{"formula": "Ga4ZnMnO8", "sg": "F-43m", "case": "+1% isotropic strain within the (111) plane", "xc": "PBEsol", "CBM effective mass [m_0]": 0.20}
{"formula": "Ag2SiS3", "sg": "Cmc2_1", "xc": "PBEsol", "CBM effective mass [m_0]": 0.20}
{"formula": "AgTeO3", "sg": "P2_1/m", "xc": "r2SCAN", "CBM effective mass [m_0]": 2.67}
{"formula": "CO2", "sg": "P4_2/mnm", "xc": "LDA", "CBM effective mass [m_0]": 0.84}
{"formula": "CdCu2GeTe4", "sg": "I-4", "xc": "HSE06", "CBM effective mass [m_0]": 0.23}
{"formula": "C7H6As2", "sg": "P21", "xc": "MS0", "CBM effective mass [m_0]": 1.53}
{"formula": "Zn2Cd2SSe3", "sg": "P3m1", "xc": "r2SCAN", "CBM effective mass [m_0]": 0.13}
{"formula": "Li2InNiF8", "sg": "Cmmm", "case": "at 3 GPa", "xc": "PBEsol", "remark": "doubtful", "CBM effective mass [m_0]": 2.94}
{"formula": "CClAs", "sg": "I4mm", "xc": "MVS", "CBM effective mass [m_0]": 1.34}
{"formula": "C13H16Ru", "sg": "P212121", "case": "at 4 GPa", "xc": "HSE06+D3", "CBM effective mass [m_0]": 3.38}
{"formula": "Cu2SrO2", "sg": "I4_1/amd", "case": "uniaxial strain ε = +2.25% along [110]", "xc": "LDA", "remark": "doubtful: the differences between the cells may be largely numerical noise or rounding", "CBM effective mass [m_0]": 1.17}
{"formula": "Pb3STeSe", "sg": "C2/m", "case": "+2.4% isotropic strain within the (100) plane", "xc": "r2SCAN+rVV10", "CBM effective mass [m_0]": 0.15}